DFT results

| Crystal | Symmetry | Case | Theory | Energy of formation [eV per atom] |
|---|---|---|---|---|
| HfK<sub>2</sub>O<sub>8</sub>P<sub>2</sub> | P-3, #147 | - | r2SCAN+rVV10 | -2.88 |
| BaSrCrTaO6 | F-43m | - | r2SCAN+rVV10 | -3.21 |
| Li2ZnSnS4 | C2/m | - | r2SCAN+rVV10 | -1.00 |
| AlCuTe<sub>4</sub>Zn<sub>2</sub> | I-42m, #121 | - | DFT-r2SCAN | -0.50 |
| O<sub>6</sub>OsTa | Fm-3m, #225 | - | DFT-r2SCAN | -1.87 |
| BaCa2P2 | P-3m1 | - | LAK | -1.33 |
| Ag<sub>2</sub>InSc | Fm-3m, #225 | - | DFT-r2SCAN | -0.34 |
| B<sub>16</sub>CuTa<sub>15</sub> | Pmm2, #25 | NSP calculation | DFT-r2SCAN | -0.77 |